Computed values

Compound  Case  Method  Shortest centre–ligand Ni–C bond distance [Å]  Longest Ni–C distance from the central atom to a ligand [Å]  Minimum bond angle θ(C–Ni–C) [°]  Largest C–Ni–C bond angle [°]  Smallest C-Ni-vtms angle [degrees]  Largest C-Ni-vtms angle [degrees]
gaseous Ni(vtms)(CO)3  name: tricarbonyl(vinyltrimethylsilane)nickel  ωB97X-D3(BJ)  1.814  2.150  109  110  109  111